Calculated properties

Formula & Space group & System & Functional & Result \\
\hline
TiMnPd2Sb2 & R3m & - & LDA & length of lattice vector a 4.303 Å; c-axis lattice parameter 21.21 Å \\
chalcopyrite copper indium selenide & - & In-site Si (SiIn), 12.5% Si & PBEsol & length of lattice vector a 5.738 Å; c-axis lattice parameter 11.50 Å; average of the 4 shortest interatomic distances from the doping site 2.443 Å; change in average atomic volume -1.383 % \\
rhombohedral boron subphosphide & R-3m & B-site C (CB) (next to 5 B and 1 P), 1 in 24 & r2SCAN & length of lattice vector a 5.931 Å; c-axis lattice parameter 11.90 Å; average of the 6 shortest interatomic distances from the doping site 1.775 Å; change in average atomic volume -0.643 % \\
tetragonal ordered Cd0.5Zn0.5In2O4 & I-4m2 & O-site H (HO) (next to 3 In and 1 Zn), 1 in 16 & PBEsol & length of lattice vector a 6.430 Å; c-axis lattice parameter 9.116 Å; average of the 4 shortest interatomic distances from the doping site 2.375 Å; change in average atomic volume 1.677 % \\